Computed values

Q: What does an optimally tuned hybrid (PBE-based) give for LaTeCl (Pmmn)?
A: The tuned amount of Fock exchange in the short range is 33.2 % and the spatial spread of the Wannier orbital on which the hybrid functional is tuned is 3.44 Å².

Q: What does an optimally tuned hybrid (PBE-based) give for rhombohedral BiCl6LiMg (R3, #146)?
A: The tuned amount of Fock exchange in the short range is 40.6 % and the spatial spread of the Wannier orbital on which the hybrid functional is tuned is 1.33 Å².